We ran optB88-vdW//rev-vdW-DF2 on ring cleavage of surface-bound cyclo[CCCCHCH] to give the open-chain species CCHCHCC* on Ru(10-15) (remark: not checked against measurements) and found that its ΔE_rxn (species adsorbed separately) is -1.15 eV.

We ran RPBE//r²SCAN+rVV10 on the reaction GeH3* → GeH2* + H* (decomposition of an adsorbed fragment; the group's H moves to a surface Si atom that is bonded to its site, and its Ge atom bonds to a surface Si atom that is bonded to its site) at neighbouring atoms of two dimers in one row (Si-GeH3 and Si-H) on otherwise clean Si(001)-(2×1) surface (A = 2.36 nm² per surface cell) (remark: not checked against measurements; a state with two lone dangling bonds may have a lower, spin-polarized form; the path was followed in a higher electronic state) and found that its energy of the products relative to the reactants is -0.07 eV.

We ran rev-vdW-DF2 on SiF3CH3(ads) → SiF2CH3(ads) + F(ads) on hexagonal MoSi2(10-11) (Si termination) (remark: not checked against measurements) and found that its ΔE_rxn (species adsorbed separately) is 0.07 eV.

We ran optB88-vdW//rev-vdW-DF2 on the reaction Ir(CH2CHCHCH2)(Cp)* + H* → Ir(CH2CHCHCH2)* + CpH* on Ir(211) (remark: this method puts whole depositions too far uphill) and found that its ΔE_rxn (species adsorbed separately) is -1.63 eV.

We ran r²SCAN+rVV10//rev-vdW-DF2 on CCHCHCC(ads) → CHCHCC(ads) + C(ads) on mixed-terminated (Al/Co) CoAl(110) (remark: not checked against measurements; the slab's lower magnetic state isn't used) and found that its ΔE_rxn (species adsorbed separately) is 0.58 eV.

When Ni(CH3NC(CH3)NCH2)* → Ni* + CH3NC(CH3)NCH2* over the Al/Ni-terminated NiAl (110) surface is calculated with r²SCAN+rVV10//rev-vdW-DF2 (remark: this method puts whole depositions too far uphill), the ΔE_rxn (species adsorbed separately) is 0.12 eV.

When the reaction Ru(PhEt)(Et-chd) → C16H21Ru* + H* (by C-H scission; Ru(PhEt)(Et-chd) = (1-ethyl-1,4-cyclohexadiene)(ethylbenzene)ruthenium) on clean (110) surface of molybdenum (A = 1.12 nm² per cell) is calculated with RPBE//r²SCAN+rVV10 (remark: not checked against measurements), the adsorbed-product state energy with respect to the isolated reactants is -1.44 eV.

When the reaction Ru(tmm)(CO)3 → Ru(tmm)(CO)2* + CO (Ru(tmm)(CO)3 = tricarbonyl(trimethylenemethane)ruthenium) at a full inhibitor layer of HCOOH (bound by HCOOH + OH* → CHO2* + H2O; 1.4 per nm²) on methylated amorphous SiO2 with 2.8 Si-CH3/nm² and 1.4 OH/nm² (model of SiOCH) (A = 1.45 nm² per cell) is calculated with HSE06-D3(BJ)//r²SCAN+rVV10 (remark: not checked against measurements; one patch of a glass that a learned potential made; the slab may have a lower form), the adsorbed-product state energy with respect to the isolated reactants is 0.84 eV and the overall reaction energy, separated reactants to separated products is 1.09 eV.